compound  space group  system  method  remark  result
AlVO4  I-4  -  r2SCAN  -  V–O nearest-neighbor distance 1.70 angstrom; Al–O nearest-neighbor distance 1.75 angstrom
rutile SnO2  P4_2/mnm  palladium on the tin site (PdSn)  r²SCAN with HSE06 band edges  further charges may be stable  E_ZPL (electron capture, initial charge +1) 2.10 eV; lattice reorganization energy λ (e⁻ capture, initial q = +1) 0.47 eV; mean phonon energy ħω for electron capture at q = +1 72 meV; S (Huang–Rhys, lower bound) for e⁻ capture at q = +1 6.5; classical activation energy for non-radiative electron capture by a centre of charge +1 1.44 eV; PL peak position for radiative electron capture by the +1 charge state 1.64 eV
SrCuAs  P6_3/mmc  arsenic-site vacancy (VAs)  r²SCAN with HSE06 band edges  further charges may be stable  (+/0) defect level above the top of the valence band 0.51 eV; (+/0) defect level below the bottom of the conduction band 0.03 eV
Sr6Y2Ga4O15  C2  manganese on the gallium site (MnGa), site 4c at 0.01 0.51 0.23, in the growth that favours it most  r²SCAN with HSE06 band edges  further charges may be stable  defect formation energy at the valence band maximum (q = +2) -4.04 eV; defect formation energy at the valence band maximum (q = +1) -1.74 eV; defect formation energy at the valence band maximum (q = -1) 4.27 eV; defect formation energy at the valence band maximum (q = -2) 9.32 eV; defect formation energy at the valence band maximum (q = -3) 13.39 eV; defect formation energy at the valence band maximum (q = -4) 18.57 eV
ZnP2S6  C2/c  indium on the zinc site (InZn)  r²SCAN with HSE06 band edges  further charges may be stable  ZPL energy for hole capture by the -1 charge state 1.75 eV; reorganisation energy λ for hole capture by a centre of charge -1 0.54 eV; average vibrational quantum for hole capture by a center of charge -1 34 meV; lower-bound Huang-Rhys factor for capture of a hole by the defect with charge -1 15.9; classical hole capture barrier (q = -1) 0.68 eV; emission maximum assuming radiative hole capture by a center of charge -1 1.21 eV
In3GaO6  R-3  (21-34) slab, top layer InO, then InO2, from the bulk band edges  r2SCAN  -  CBM depth below vacuum 4.5 eV
Ca2TiO4  Pnma  calcium-site vacancy (VCa), site 4a at 0 0 0, in the growth that favours it most  r²SCAN with HSE06 band edges  further charges may be stable  defect formation energy at the valence band maximum (q = +2) 3.59 eV; defect formation energy at the valence band maximum (q = -1) 5.74 eV; defect formation energy at the valence band maximum (q = -2) 7.82 eV
L12 ScAl3  -  (110) slab, top layer 2 Al, then ScAl  r2SCAN  -  work function φ 4.1 eV
Si2(CN2)N2  Aea2  phosphorus on the silicon site (PSi)  r²SCAN with HSE06 band edges  -  (+/−) defect level above the top of the valence band 3.74 eV; (+/−) defect level below the bottom of the conduction band 2.03 eV
Dy2ZrS5  Pnma  (110) slab, top layer S, then 2 S, from the bulk band edges  r2SCAN  4f levels left out  CBM depth below vacuum 4.3 eV
SrRu2O6  P-31m  (10-11) slab, top layer 2 O, then Ru  r2SCAN  -  local magnetic moment of the topmost Ru atoms 0.34 μB
ErNiSn  Pnma  (001) slab, top layer Er, then NiSn  r2SCAN  -  surface energy per unit area 1.6 J m-2